Computed values

We ran r2SCAN-L on zinc incorporated on the aluminum sublattice (Zn_Al) (next to 8 Al, 2 Nb, 1 Ta and 1 W) in Al₉NbTaW (space group Fmm2) (1-in-27 replacement) (remark: doubtful: it includes the strain energy of another functional's geometry) and found that its substitution energy is -0.1 eV.
We ran DFT-PBEsol on arsenic incorporated on the tin sublattice (As_Sn) in C₂GeSi₂Sn (space group P6₃mc) (1-in-8 replacement) and found that its substitution energy is 1.2 eV.